Within r2SCAN on r2SCAN+rVV10 geometries, brookite TiO$_{2}$(001) (Pbca, free-standing slab, 6 cation layers) (indices based on a 9.2 × 5.4 × 5.1 Å unit cell, -2% in-plane biaxial strain, no adsorbates) (remark: not checked against measurements; these methods wrongly put other TiO2 phases below rutile) is found to have an energy relative to the bulk rutile (P42/mnm) phase without strain of 291.8 meV per cation and an energy of the equally strained crystal that it was cut from relative to the bulk rutile (P42/mnm) phase without strain of 1.8 meV per cation.